Calculated properties

At the r2SCAN+rVV10 level, LaCeO2Br2 (P4mm) shows a formation energy of -3.28 eV/atom.

At the DFT-r2SCAN level, Na5(CN2)3 (Im-3m) shows a formation energy of -0.45 eV/atom.

At the DFT-r2SCAN level, TlPb2IrO8 (Cmmm) shows a formation energy of -0.85 eV/atom.

At the DFT-r2SCAN level, CaPd2In5 intermetallic (Immm) shows a formation energy of -0.50 eV/atom.

According to DFT-r2SCAN, Y2RhPd3Ga4 intermetallic (P-4m2) has a formation energy of -0.85 eV/atom.

According to DFT-r2SCAN, Mn2N (P42/mnm) has a formation energy of -0.49 eV/atom.

At the r2SCAN+rVV10 level, Tl3PaTe4 (thallium protactinium telluride) (Cmmm) shows a formation energy of -0.62 eV/atom.

According to DFT-r2SCAN, YAgO2 (yttrium silver oxide) (Pnma) has a formation energy of -2.42 eV/atom.

At the r2SCAN+rVV10 level, Rb5NaO2Se (P4/mmm) shows a formation energy of -1.17 eV/atom.

According to DFT-r2SCAN, V2Ni6Ru intermetallic (C2/m) has a formation energy of -0.15 eV/atom.

At the DFT-r2SCAN level, BaLa2In2 intermetallic (P4/mbm) shows a formation energy of -0.51 eV/atom.

According to DFT-r2SCAN, Li6Nd(BO3)3 (P21/c) has a formation energy of -2.64 eV/atom.

According to DFT-r2SCAN, Co7Ge3 (cobalt germanide) (C2/m) has a formation energy of 0.01 eV/atom.

At the DFT-r2SCAN level, Ca2CuSi (calcium copper silicide) (P21/m) shows a formation energy of -0.37 eV/atom.

At the DFT-r2SCAN level, LaRhIr2B (lanthanum rhodium iridium boride) (P4/mmm) shows a formation energy of -0.61 eV/atom.

According to DFT-r2SCAN, ordered Hf0.5Zr0.5Co2 (F-43m) has a formation energy of -0.24 eV/atom.